Simulation summary

TaF5 adsorbed on Al-terminated Al3Ta(110) precovered with 15.1 F per nm², 1.4 nm² cell
functional: optB88-vdW//rev-vdW-DF2
remark: the same calculation in rev-vdW-DF2 missed its lab check on clean surfaces; the surface itself rearranges; the layer rearranges into a lower form than its reference; an adsorbed state may be short-lived; the layer has a lower arrangement that the search missed; the search may have missed a lower arrangement of the layer; may include a further rebuilding of the surface
adsorption energy (negative values indicate binding): -0.43 eV

ZrCl4 on C-type (bixbyite) In2O3(111) after fluorination to 10.1 F per square nanometre, not dissociated, surface concentration 0.56E14 cm-2
functional: RPBE-D3//r2SCAN+rVV10
remark: not checked against measurements; one of several forms of this termination; a bond of the surface opens
E_ads (negative for stable adsorption): -1.41 eV

CH4 adsorbed on Al/Co-terminated CoAl(110) precovered with 4.4 AlCl per nm², 0.91 nm² cell
functional: RPBE//rev-vdW-DF2
remark: the same calculation in rev-vdW-DF2 missed its lab check on clean surfaces; the program warned about an electronic state
adsorption energy (negative values indicate binding): 0.15 eV
coverage-induced change in adsorption energy from the clean surface (positive if weaker): 0.09 eV

SiI2 adsorbed on Si-terminated NbSi2(10-12) precovered with 15.6 Si per nm², 1.53 nm² cell
functional: RPBE//rev-vdW-DF2
remark: the same calculation in rev-vdW-DF2 missed its lab check on clean surfaces; the surface itself rearranges; the layer rearranges into a lower form than its reference; an adsorbed state may be short-lived; the layer has a lower arrangement that the search missed; the layer is metastable
adsorption energy (negative values indicate binding): -1.41 eV

Cl* on Si-terminated Mo3Si(110) pre-covered with 17.7 Si nm⁻², surface cell area 1.35 nm²
functional: r2SCAN+rVV10//rev-vdW-DF2
remark: the same calculation in rev-vdW-DF2 missed its lab check on clean surfaces; the search may have missed a lower arrangement of the layer
adsorption energy (negative values indicate binding): -3.64 eV
coverage-induced change in adsorption energy from the clean surface (positive if weaker): -0.29 eV

AsH3 on hydroxylated monoclinic HfO2(001) with 7.6 bridging OH per nm², not dissociated, surface concentration 0.95E14 cm-2
functional: ωB97M-V//r2SCAN+rVV10
remark: not checked against measurements
E_ads (negative for stable adsorption): -0.50 eV

AlH(CH3)2 adsorbed on the Cp-precovered, Al/Sc-terminated Al3Sc(111) surface (3.0 Cp/nm²), surface cell area 2.03 nm²
functional: rev-vdW-DF2
remark: this method missed its lab check on clean surfaces; the surface itself rearranges; may include a further rebuilding of the surface
adsorption energy (negative values indicate binding): -1.28 eV

CH3CH(CH3)OH on Mo(110) with 8.0 preadsorbed Cl atoms per nm², surface cell area 1.12 nm²
functional: optB88-vdW//rev-vdW-DF2
remark: the same calculation in rev-vdW-DF2 missed its lab check on clean surfaces; the layer rearranges into a higher form than its reference, and a lower one may exist
adsorption energy (negative values indicate binding): -0.62 eV
coverage-induced change in adsorption energy from the clean surface (positive if weaker): 0.46 eV

AlH3(N(CH3)3) adsorbed on Al-terminated θ-CuAl2(001) precovered with 6.2 I per nm², 1.46 nm² cell
functional: rev-vdW-DF2
remark: this method missed its lab check on clean surfaces; the layer rearranges into a higher form than its reference, and a lower one may exist
adsorption energy (negative values indicate binding): -0.99 eV
coverage-induced change in adsorption energy from the clean surface (positive if weaker): 0.76 eV

CH2NH adsorbed on Al/Cu-terminated η2-CuAl(001) (axes b < c < a)
functional: RPBE//rev-vdW-DF2
remark: the same calculation in rev-vdW-DF2 missed its lab check
adsorption energy (negative values indicate binding): -1.50 eV
formation energy relative to CH4(g), NH3(g) and H2(g): 0.96 eV

adsorbed H2 on the ruthenium (0001) surface already bearing 2.5 methylcyclopentadienyl groups per square nanometer, surface cell area 1.59 nm²
functional: optB88-vdW//rev-vdW-DF2
remark: the same calculation in rev-vdW-DF2 missed its lab check on clean surfaces; an adsorbed state may be short-lived
adsorption energy (negative values indicate binding): -0.27 eV

CH3 adsorbed on Ru/Si-terminated CsCl-type RuSi(110) precovered with 6.2 CO per nm², surface cell area 0.97 nm²
functional: rev-vdW-DF2
remark: this method missed its lab check on clean surfaces; the surface itself rearranges
adsorption energy (negative values indicate binding): -2.06 eV
coverage-induced change in adsorption energy from the clean surface (positive if weaker): -0.22 eV

atomic I adsorbed on Si-terminated C54-TiSi2(111) precovered with 6.6 I per nm², surface cell area 1.36 nm²
functional: optB88-vdW//rev-vdW-DF2
remark: the same calculation in rev-vdW-DF2 missed its lab check on clean surfaces; the surface itself rearranges
adsorption energy (negative values indicate binding): -1.57 eV
coverage-induced change in adsorption energy from the clean surface (positive if weaker): 0.87 eV

SiCl3CH3/Co(0001) adsorption system
functional: RPBE//rev-vdW-DF2
remark: the same calculation in rev-vdW-DF2 missed its lab check
adsorption energy (negative values indicate binding): 0.39 eV
E_form using CH4, SiH4, HCl and H2 gases as references: -1.57 eV

EtOH adsorbed on GaN(0001), with H on three in four of the top Ga atoms, not dissociated, surface concentration 0.95E14 cm-2
functional: ωB97M-V//r2SCAN+rVV10
remark: not checked against measurements; the slab has an unscreened polarization field
E_ads (negative for stable adsorption): -1.65 eV

BH3 on acac-precovered Ir(111) (1.9 acac/nm²), 1.61 nm² cell, acac: acetylacetonate
functional: rev-vdW-DF2
remark: this method missed its lab check on clean surfaces
adsorption energy (negative values indicate binding): -2.67 eV